At the r2SCAN meta-GGA level, Na5O12Pu3 in P-6, no. 174 (remark: the magnetic order is undecided) shows a net magnetic moment of 0.25 μB per atom.
According to r2SCAN+rVV10, H6LaTh2 in P-3m1, no. 164 has a net magnetic moment of 0.00 μB per atom.
According to r2SCAN+rVV10, B2Se3 in Pnma has a net magnetic moment of 0.00 μB per atom.
At the r2SCAN meta-GGA level, Mg4Na3Zn6 in P6/mmm, no. 191 shows a net magnetic moment of 0.00 μB per atom.
At the GGA-PBE level, IrSi2Ta6 in I4/mcm, no. 140 shows a net magnetic moment of 0.00 μB per atom.
According to r2SCAN+U, MnV3O5 in P-1 has a net magnetic moment of 0.22 μB per atom.
According to r2SCAN meta-GGA, KV4O8 in I4/m has a net magnetic moment of 0.38 μB per atom.
At the GGA-PBE level, La2Au2Sn in P4/mbm shows a net magnetic moment of 0.00 μB per atom.
At the GGA-PBE level, Co5Sc in P6/mmm, no. 191 shows a net magnetic moment of 1.18 μB per atom.
According to r2SCAN meta-GGA, BaRuSn4 in I4/mcm, no. 140 has a net magnetic moment of 0.00 μB per atom.
According to GGA-PBE, Ge2HoPt2 in P21/c, no. 14 (remark: 4f moments left out) has a net magnetic moment of 0.00 μB per atom.
According to r2SCAN+rVV10, Cl5CsSn2 in I4/mcm, no. 140 has a net magnetic moment of 0.00 μB per atom.
At the r2SCAN+rVV10 level, K3TaTe5 in P-62m, no. 189 shows a net magnetic moment of 0.00 μB per atom.
According to r2SCAN+rVV10, CuO2PbTl in P-1, no. 2 has a net magnetic moment of 0.00 μB per atom.
At the r2SCAN meta-GGA level, CoK2S2 in Ibam, no. 72 shows a net magnetic moment of 0.00 μB per atom.
At the r2SCAN meta-GGA level, NbVCP in P-3m1 shows a net magnetic moment of 0.00 μB per atom.